Simulation summary

Formula  Space group  System  Theory  Remark  Result
cubic BN  -  Be_B-C_N, charge -1, spin 1/2, about C3v symmetry  DFT-HSE06  -  net spin on all the B atoms 0.04 electrons; net spin on all the Be atoms 0.15 electrons; net spin on all the C atoms 0.56 electrons; net spin on all the N atoms 0.25 electrons
Mn-doped Si (Fd-3m, 3.12 at.% substitutional Mn, 1.5×10²¹ cm⁻³)  -  periodic array of neutral dopants, at the undoped r2SCAN lattice, no spin-orbit coupling  HSE06 on r2SCAN geometries  not checked against measurements; unreliable, as the coarse k-mesh may polarize the carriers falsely; its carriers are neither clearly free nor bound  magnetic moment per dopant 3 μB; magnetic moment on Mn 3.86 μB; magnetic moment on Mn's neighbors -0.44 μB
transition state of the gas-phase protolysis Rh(EtCp)(CO)2 + CH3CH2OH → Rh(CH3CH2O)(CO)2 + EtCpH  -  singlet path; EtCpH: 1-ethylcyclopentadiene  ωB97X-D3(BJ)  -  magnitude of the imaginary frequency 849 cm-1; total Hirshfeld charge on the first reactant's atoms 0.12 e
Ir(100) with adsorbed CH3C(O)2CHC(CH)O  -  -  rev-vdW-DF2  -  net Bader charge on the adsorbate -1.36 e; work function change on adsorption (one adsorbate per 1.19 nm²) -0.56 eV; highest harmonic wavenumber of the adsorbate 3044 cm-1
zinc-blende GaAs  F-43m  As on Ga's site next to Ga on As's site, charge +1, spin 1/2, about Cs symmetry, nucleus: As with 4 Ga at 2.45 to 2.46 Å, 3.97 Å from the atom with the most spin, mean of 2 alike  DD-PBE0 on HSE06 geometries  probably depends on the cell's size; sensitive to the k-mesh  net spin on the atom (in its Voronoi cell) 0.021 electrons
IrSi  Pnma  Bi migration by the vacancy mechanism, on Si's site, paired with a vacancy of Si, axes b < a < c  optB86b-vdW on r2SCAN geometries  the same calculation in r2SCAN missed its lab check; an upper bound  activation energy of diffusion at a fixed vacancy concentration 0.89 eV
monoclinic HfO2  P21/c  N on O's site next to Sc on Hf's site, charge +1, spin 1/2, on the O site with 3 Hf at a mean 2.08 Å, about C1 symmetry, nucleus: Hf with 7 O at 2.07 to 2.26 Å, 3.1 Å from the atom with the most spin  DFT-HSE06  the isotropic part lacks core polarization  principal ¹⁷⁷Hf hyperfine value (smallest in size) 16.7 MHz; principal ¹⁷⁷Hf hyperfine value (middle in size) 16.8 MHz; principal ¹⁷⁷Hf hyperfine value (largest in size) 21.3 MHz
Al3Ni2  P-3m1, #164  Zn diffusion via vacancies, on Ni's site, paired with a vacancy of Ni, rich limits set by the pure elements or spontaneous vacancies, ignoring other compounds  RPBE on r2SCAN geometries  the same calculation in r2SCAN missed its lab check; an upper bound; diffusion in real samples may be far faster  activation energy of diffusion with equilibrium vacancies (Ni-rich) 4.44 eV; activation energy of diffusion with equilibrium vacancies (Al-rich) 2.95 eV